Computed values

formula & system & method & remark & ¹⁷O NQCC [MHz] & integrated spin magnetization in the atom's Voronoi volume [electrons] \\
\hline
monoclinic HfO$_{2}$ & Ti atom occupying a Hf lattice site paired with a Ca atom occupying a Hf lattice site, charge -1, spin 1/2, about C1 symmetry, nucleus: O with 3 Hf at 2.15 to 2.18 Å and 1 O at 2.16 Å, with the most spin & r2SCAN on HSE06 geometries & this charge is never the stable one & -8.08 & 0.540 \\